Computed values

When Sc4Sr3O9 (01-15) (space group R3) is calculated with r2SCAN meta-GGA, the surface energy γ is 1.19 J m⁻². We ran r2SCAN+rVV10 on the (010) surface of Li4Ca3Si2N6 (space group C2/m) and found that its surface energy γ is 1.28 J m⁻². We ran DFT (PBEsol) on Sn2OsCoNb2 (213) (space group I-42d) (spin-restricted) and found that its surface energy γ is 2.07 J m⁻². We ran r2SCAN meta-GGA on the (120) surface of MgZnO2 (space group Pna21) and found that its surface energy γ is 1.30 J m⁻². When In7Li3P8 (101) (space group I-4m2) is calculated with r2SCAN+rVV10 (remark: may be polar), the surface energy γ is 0.80 J m⁻². When the (100) surface of Sr12PbBi5PtSc5O36 (space group P1) is calculated with r2SCAN meta-GGA (remark: may be polar), the surface energy γ is 1.24 J m⁻². We ran r2SCAN meta-GGA on Fe3Mn2 (311) (space group C2/c) and found that its surface energy γ is 1.81 J m⁻². When TaCr7GaZn23N32 (010) (space group Cm) (spin-restricted) is calculated with r2SCAN meta-GGA, the surface energy γ is 1.92 J m⁻². We ran r2SCAN meta-GGA on Ga15CuAs15I (110) (space group Cm) and found that its surface energy γ is 0.49 J m⁻². When Ti14Na3N18 (0001) (space group P-31m) is calculated with r2SCAN meta-GGA, the surface energy γ is 0.71 J m⁻². We ran r2SCAN meta-GGA on SnGa2Sr3Ge3O14 (11-21) (space group P321) (remark: may be polar) and found that its surface energy γ is 1.26 J m⁻². When GaV8C4 (40-1) (space group C2/m) is calculated with r2SCAN+rVV10, the surface energy γ is 2.94 J m⁻².